Computed values

(110) face of rutile TiO₂ without adsorbates, etch step F2(g) → F (on 1 O) + F (on 1 Ti) (F2 breaking its F-F bond), 1.15 nm² cell by transition-state theory on rev-vdW-DF2//r2SCAN+rVV10 (remark: not checked against measurements; a barrierless path may exist; sensitive to the slab's thickness) => log10 r (r in s⁻¹ per free site) from the gas phase at 1 Torr, 250 °C 4.6, log10 r (r in s⁻¹ per free site) from the gas phase at 1 Torr, 600 °C 4.1